First-principles data

| Crystal | Space group | Case | Functional | Remark | Result |
|---|---|---|---|---|---|
| β-Zn2V2O7 | C2/m | electrons | HSE06 with spin–orbit coupling | - | Seebeck coefficient (1e+18 cm⁻³ doping, 600 K) -772 μV/K; Seebeck coefficient (1e+19 cm⁻³ doping, 600 K) -574 μV/K; Seebeck coefficient (1e+20 cm⁻³ doping, 600 K) -379 μV/K; Seebeck coefficient (1e+21 cm⁻³ doping, 600 K) -198 μV/K |
| TlInS2 | R-3m | holes | r²SCAN with spin–orbit coupling | The undoped crystal's own electrons and holes change the coefficient by 10 μV/K or more up to 10¹⁸ per cm³ at 900 K, and the second set's often at heavier doping and lower temperature too. Those values hang on the gap, and on giving electrons and holes the same relaxation time. r2SCAN usually makes a gap too narrow. HSE06 gives these bands a gap of 1.21 eV | Seebeck coefficient (1e+18 cm⁻³ doping, 600 K) 546 μV/K; Seebeck coefficient (1e+19 cm⁻³ doping, 600 K) 349 μV/K; Seebeck coefficient (1e+20 cm⁻³ doping, 600 K) 162 μV/K; Seebeck coefficient (1e+21 cm⁻³ doping, 600 K) 57 μV/K |
| CaB$_6$ | Pm$\bar{3}$m | p-type conduction | HSE06 with spin–orbit coupling | - | Seebeck coefficient (1e+18 cm⁻³ doping, 600 K) 164 μV/K; Seebeck coefficient (1e+19 cm⁻³ doping, 600 K) 359 μV/K; Seebeck coefficient (1e+20 cm⁻³ doping, 600 K) 192 μV/K; Seebeck coefficient (1e+21 cm⁻³ doping, 600 K) 69 μV/K |
| Bi$_2$Se$_3$ | P2$_1$/m | conduction-band electrons | r²SCAN with spin–orbit coupling | The undoped crystal's own electrons and holes change the coefficient by 10 μV/K or more up to 10¹⁸ per cm³ at 600 K and up to 10¹⁹ at 900 K, and the second set's often at heavier doping and lower temperature too. Those values hang on the gap, and on giving electrons and holes the same relaxation time. r2SCAN usually makes a gap too narrow. HSE06 gives these bands a gap of 0.62 eV | Seebeck coefficient (1e+18 cm⁻³ doping, 600 K) -373 μV/K; Seebeck coefficient (1e+19 cm⁻³ doping, 600 K) -303 μV/K; Seebeck coefficient (1e+20 cm⁻³ doping, 600 K) -156 μV/K; Seebeck coefficient (1e+21 cm⁻³ doping, 600 K) -33 μV/K |
| Mg$_4$P$_6$ON$_{12}$ | I$\bar{4}$3m | p-type conduction | HSE06 with spin–orbit coupling | - | Seebeck coefficient (1e+18 cm⁻³ doping, 600 K) 831 μV/K; Seebeck coefficient (1e+19 cm⁻³ doping, 600 K) 633 μV/K; Seebeck coefficient (1e+20 cm⁻³ doping, 600 K) 434 μV/K; Seebeck coefficient (1e+21 cm⁻³ doping, 600 K) 235 μV/K |
| cubic BAs | F$\bar{4}$3m | p-type conduction | r²SCAN with spin–orbit coupling | - | Seebeck coefficient (1e+18 cm⁻³ doping, 600 K) 541 μV/K; Seebeck coefficient (1e+19 cm⁻³ doping, 600 K) 346 μV/K; Seebeck coefficient (1e+20 cm⁻³ doping, 600 K) 174 μV/K; Seebeck coefficient (1e+21 cm⁻³ doping, 600 K) 61 μV/K |
| YbIn$_2$Se$_4$ | Cccm | p-type conduction | r²SCAN with spin–orbit coupling | The undoped crystal's own electrons and holes change the coefficient by 10 μV/K or more up to 10²¹ per cm³ at 300 K, up to 10²¹ at 600 K and up to 10²¹ at 900 K, and the second set's often at heavier doping and lower temperature too. Those values, of which some even have their sign reversed, hang on the overlap, and on giving electrons and holes the same relaxation time. r2SCAN can close a real gap. HSE06 gives these bands a gap of 0.88 eV; The holes are so heavy that they may hop rather than move in bands, which the calculation assumes | Seebeck coefficient (1e+18 cm⁻³ doping, 600 K) -76 μV/K; Seebeck coefficient (1e+19 cm⁻³ doping, 600 K) -76 μV/K; Seebeck coefficient (1e+20 cm⁻³ doping, 600 K) -78 μV/K; Seebeck coefficient (1e+21 cm⁻³ doping, 600 K) -92 μV/K |
| MoP2 | Cmc21 | electrons | HSE06 with spin–orbit coupling | - | Seebeck coefficient (1e+18 cm⁻³ doping, 600 K) 1 μV/K; Seebeck coefficient (1e+19 cm⁻³ doping, 600 K) 1 μV/K; Seebeck coefficient (1e+20 cm⁻³ doping, 600 K) 0 μV/K; Seebeck coefficient (1e+21 cm⁻³ doping, 600 K) -18 μV/K |
| Ca$_6$HfO$_8$ | Fm$\bar{3}$m | p-type conduction | r²SCAN with spin–orbit coupling | - | Seebeck coefficient (1e+18 cm⁻³ doping, 600 K) 831 μV/K; Seebeck coefficient (1e+19 cm⁻³ doping, 600 K) 633 μV/K; Seebeck coefficient (1e+20 cm⁻³ doping, 600 K) 435 μV/K; Seebeck coefficient (1e+21 cm⁻³ doping, 600 K) 239 μV/K |
| HoBi$_2$O$_4$Cl | P4/mmm | conduction-band electrons | r²SCAN with spin–orbit coupling | - | Seebeck coefficient (1e+18 cm⁻³ doping, 600 K) -438 μV/K; Seebeck coefficient (1e+19 cm⁻³ doping, 600 K) -245 μV/K; Seebeck coefficient (1e+20 cm⁻³ doping, 600 K) -90 μV/K |
| Sc$_4$O$_4$Se$_3$ | Amm2 | p-type conduction | r²SCAN with spin–orbit coupling | The undoped crystal's own electrons and holes change the coefficient by 10 μV/K or more up to 10¹⁸ per cm³ at 900 K, and the second set's often at heavier doping and lower temperature too. Those values hang on the gap, and on giving electrons and holes the same relaxation time. r2SCAN usually makes a gap too narrow. HSE06 gives these bands a gap of 1.39 eV | Seebeck coefficient (1e+18 cm⁻³ doping, 600 K) 638 μV/K; Seebeck coefficient (1e+19 cm⁻³ doping, 600 K) 441 μV/K; Seebeck coefficient (1e+20 cm⁻³ doping, 600 K) 250 μV/K; Seebeck coefficient (1e+21 cm⁻³ doping, 600 K) 78 μV/K |
| FeOCl-type TiNI | - | p-type conduction | HSE06 with spin–orbit coupling | - | Seebeck coefficient (1e+18 cm⁻³ doping, 600 K) 380 μV/K; Seebeck coefficient (1e+19 cm⁻³ doping, 600 K) 298 μV/K; Seebeck coefficient (1e+20 cm⁻³ doping, 600 K) 149 μV/K; Seebeck coefficient (1e+21 cm⁻³ doping, 600 K) 97 μV/K |
| KCu$_3$Se$_2$ | C2/m | conduction-band electrons | HSE06 with spin–orbit coupling | - | Seebeck coefficient (1e+18 cm⁻³ doping, 600 K) -396 μV/K; Seebeck coefficient (1e+19 cm⁻³ doping, 600 K) -208 μV/K; Seebeck coefficient (1e+20 cm⁻³ doping, 600 K) -75 μV/K |
| Ba$_2$Zn$_2$Bi$_2$O | P6$_3$/mmc | conduction-band electrons | r²SCAN with spin–orbit coupling | The undoped crystal's own electrons and holes change the coefficient by 10 μV/K or more up to 10¹⁸ per cm³ at 300 K, up to 10¹⁹ at 600 K and up to 10¹⁹ at 900 K, and the second set's often at heavier doping and lower temperature too. Those values hang on the gap, and on giving electrons and holes the same relaxation time. r2SCAN can close a real gap. HSE06 gives these bands a gap of 0.02 eV | Seebeck coefficient (1e+18 cm⁻³ doping, 600 K) -74 μV/K; Seebeck coefficient (1e+19 cm⁻³ doping, 600 K) -172 μV/K; Seebeck coefficient (1e+20 cm⁻³ doping, 600 K) -136 μV/K |
| alpha-ThSi2-type SrSi$_2$ | - | conduction-band electrons | r²SCAN with spin–orbit coupling | The undoped crystal's own electrons and holes change the coefficient by 10 μV/K or more up to 10²¹ per cm³ at 300 K, up to 10²¹ at 600 K and up to 10²¹ at 900 K, and the second set's often at heavier doping and lower temperature too. Those values hang on the overlap, and on giving electrons and holes the same relaxation time. r2SCAN can close a real gap. HSE06 gives these bands no gap | Seebeck coefficient (1e+18 cm⁻³ doping, 600 K) -2 μV/K; Seebeck coefficient (1e+19 cm⁻³ doping, 600 K) -2 μV/K; Seebeck coefficient (1e+20 cm⁻³ doping, 600 K) -2 μV/K; Seebeck coefficient (1e+21 cm⁻³ doping, 600 K) -3 μV/K |
| PrBO$_3$ | Pnma | p-type conduction | HSE06 | - | Seebeck coefficient (1e+18 cm⁻³ doping, 600 K) 712 μV/K; Seebeck coefficient (1e+19 cm⁻³ doping, 600 K) 514 μV/K; Seebeck coefficient (1e+20 cm⁻³ doping, 600 K) 317 μV/K; Seebeck coefficient (1e+21 cm⁻³ doping, 600 K) 135 μV/K |